[B2GP-PLYP-D3(BJ)//ωB97X-D3(BJ)] gaseous AsCl2(SMe), name: dichloro(methanethiolato)arsine (remark: not checked against measurements): ionization energy without geometry relaxation = 9.53 eV, adiabatic ionization energy = 9.12 eV, electron affinity (vertical) = 0.16 eV, adiabatic electron affinity (AEA) = 1.62 eV, vertical detachment energy of the anion = 3.05 eV
[B2GP-PLYP-D3(BJ)//ωB97X-D3(BJ)] gaseous GaMeI2, name: diiodo(methyl)gallium: ionization energy without geometry relaxation = 9.28 eV
[r2SCAN-D4//ωB97X-D3(BJ)] gaseous WMe, name: methyltungsten (remark: not checked against measurements): ionization energy without geometry relaxation = 7.56 eV, adiabatic ionization energy = 7.40 eV, electron affinity (vertical) = 0.60 eV, adiabatic electron affinity (AEA) = 0.61 eV, vertical detachment energy of the anion = 0.61 eV
[PBE0-D3(BJ)//ωB97X-D3(BJ)] gaseous MoOBr, name: bromooxomolybdenum (remark: not checked against measurements): ionization energy without geometry relaxation = 8.39 eV, adiabatic ionization energy = 8.21 eV, electron affinity (vertical) = 1.29 eV
[r2SCAN-D4//ωB97X-D3(BJ)] gaseous SnMe3(CH2Ph), name: (benzyl)trimethyltin (remark: not checked against measurements): ionization energy without geometry relaxation = 7.74 eV, adiabatic ionization energy = 7.23 eV
[B2GP-PLYP-D3(BJ)//ωB97X-D3(BJ)] gaseous [GaF3]2, name: gallium trifluoride dimer: ionization energy without geometry relaxation = 14.68 eV
[PBE0-D3(BJ)//ωB97X-D3(BJ)] gaseous TaCl3(OH), name: trichloro(hydroxo)tantalum (remark: not checked against measurements): ionization energy without geometry relaxation = 7.47 eV, adiabatic ionization energy = 6.69 eV, electron affinity (vertical) = 0.89 eV, adiabatic electron affinity (AEA) = 1.44 eV, vertical detachment energy of the anion = 2.39 eV
[PBE0-D3(BJ)//ωB97X-D3(BJ)] gaseous SiF4, name: silicon tetrafluoride: ionization energy without geometry relaxation = 15.40 eV, adiabatic ionization energy = 14.95 eV
[PBE0-D3(BJ)//ωB97X-D3(BJ)] gaseous InMe3(C2H4), name: (ethylene)trimethylindium (remark: not checked against measurements): ionization energy without geometry relaxation = 8.49 eV, adiabatic ionization energy = 7.56 eV, adiabatic electron affinity (AEA) = 0.44 eV, vertical detachment energy of the anion = 1.71 eV
[r2SCAN-D4//ωB97X-D3(BJ)] gaseous HfOCl, name: chlorooxohafnium (remark: not checked against measurements): ionization energy without geometry relaxation = 7.85 eV, adiabatic ionization energy = 7.71 eV, electron affinity (vertical) = 1.62 eV, adiabatic electron affinity (AEA) = 1.64 eV, vertical detachment energy of the anion = 1.77 eV
[B2GP-PLYP-D3(BJ)//ωB97X-D3(BJ)] gaseous Zn(CH2SiMe3)Cl, name: chloro(trimethylsilylmethyl)zinc: ionization energy without geometry relaxation = 9.88 eV
[B2GP-PLYP-D3(BJ)//ωB97X-D3(BJ)] gaseous Al(CH2SiMe3)Cl2, name: dichloro(trimethylsilylmethyl)aluminium: ionization energy without geometry relaxation = 9.97 eV